When Fe2Si (diiron silicide) (P-3m1, No. 164) (+1% biaxial strain in the (0001) plane) is calculated with TM, the net magnetic moment μ is 0.67 μB/atom.
We ran r2SCAN on Cu7Co (Fm-3m, No. 225) (remark: not the ground state) and found that its net magnetic moment μ is 0.23 μB/atom.
When MnCuZn6 (P4/mmm, No. 123) (+2% biaxial strain in the (001) plane) is calculated with WC, the net magnetic moment μ is 0.39 μB/atom.
When NiFe3 (Pmmm, No. 47) is calculated with r2SCAN+rVV10, the net magnetic moment μ is 2.32 μB/atom.